When HfMoZr4N6 (hafnium molybdenum zirconium nitride) in Pm (-1.2% [001] uniaxial strain) is calculated with r2SCAN, the mean density of states in a window of roughly ±0.4 eV centred on EF is 0.318 states/eV per atom, the E_strain is 1.782 meV per atom and the tension-positive uniaxial stress is -3.967 GPa. We ran HSE06 on TiFeIrZn intermetallic in F-43m (AFM ↑↑↓↓) and found that its magnetic moment per atom is 0.0 μB/atom. We ran r2SCAN on Ba3SrTi4O10 in I4/mmm and found that its min. optical phonon freq. at Γ (imag. as negative) is -77.36 1/cm. When TaTi3Si4C8 in R3m (at 6 GPa) is calculated with r2SCAN, the relative volume variation is -2.871 %. When ordered MgS0.25Se0.5Te0.25 in C222 (+1.6% [001] uniaxial strain) is calculated with r2SCAN, the volume is 27 A^3/atom. When BeK2F4 (beryllium potassium fluoride) in I-42m is calculated with r2SCAN, the median optical transition energy is 19.29 eV. When YCu4Al2 intermetallic in I4/mmm (biaxial ε∥ = -1.2%, (001) plane) is calculated with GAM, the mean density of states in a window of roughly ±0.2 eV centred on EF is 0.370 states/eV per atom, the E_strain is 4.104 meV per atom and the mean in-plane stress (negative in compression) is -3.348 GPa. When In3Al3P2As4 in P3m1 is calculated with PBEsol+D3(BJ), the average electron effective mass is 0.07 m₀. We ran r2SCAN on Si2GeO6 in C222 and found that its average electron effective mass is 0.54 m₀. We ran rMGGAC on Fe2Sn intermetallic in P-3m1 and found that its mean density of states in a window of roughly ±0.2 eV centred on EF is 0.438 states/eV per atom, its average Fermi velocity is 5.708 10⁵ m/s, its electron spin polarization in an energy window around EF is -39.66 % and its maximum local spin moment is 2.779 Bohr magnetons. When Fe2CoPd9 intermetallic in P4/mmm (+6.75% [001]/[100] shear strain) is calculated with PBEsol, the nearest-neighbor distance averaged over all atoms is 2.605 Å, the shortest Pd–neighbor distance in the first coordination shell is 2.600 Å and the longest Pd–X distance (X = first-shell neighbor) is 2.800 Å. We ran r2SCAN on Co2AlSn2 intermetallic in P-3m1 and found that its bulk elastic modulus is 140 GPa. When Rh6AgAuZn4 intermetallic in I4/mmm is calculated with r2SCAN, the mean density of states in a window of roughly ±0.4 eV centred on EF is 1.013 states/eV per atom. When ordered Zr4FeIn0.5Ga2.5 in I4/mmm is calculated with r2SCAN, the formation energy from the elements is -0.4 eV/atom. We ran r2SCAN on Nb2RhIrBa2F2 in P-4m2 (in the unit cell of Ba2IrRhSb2F2) and found that its calculated VBM–CBM gap is 0.0 eV. When MgHgGe2P4 in I-4 (-1.2% uniaxial strain along [001]) is calculated with LAK, the median optical transition energy is 4.481 eV. We ran BEEF-vdW on Ti7Ni intermetallic in Im-3m and found that its bulk elastic modulus is 114 GPa. We ran LDA (VWN) on RuCoCuAl in P4mm (+6.75% shear strain between [001] and [110]) and found that its mean density of states in a window of roughly ±0.2 eV centred on EF is 1.317 states/eV per atom, its average Fermi velocity is 2.374 10⁵ m/s, its electron spin polarization in an energy window around EF is -30.87 % and its maximum local spin moment is 0.865 Bohr magnetons. When Ta2Au3 in I4/mmm (-1% uniaxial strain along [100]) is calculated with PET-OMAD-S (machine-learned potential), the volume is 17 A^3/atom. When Rb4F3Br in Pmmm is calculated with PBEsol (remark: doubtful), the mh* (harmonic average over directions) is 1.557 m₀. When Pd2CdIn5 in Amm2 (at 2 GPa) is calculated with PET-OMAD-S (machine-learned potential), the volume is 20 A^3/atom. We ran r²SCAN+D3(BJ) on Mg4CsSbP2 in P4/mmm (remark: doubtful: it includes the strain energy of another functional's geometry) and found that its formation energy from the elements is -0.7 eV/atom. We ran AK13 on Ba2PbS3 (barium lead sulfide) in P-3m1 (P-3m1 atomic arrangement with 17% mixed pairs) and found that its calculated VBM–CBM gap is 2.5 eV. When AlSe2 (aluminum selenide) in P-1 is calculated with HSE06+D3, the volume is 27 A^3/atom.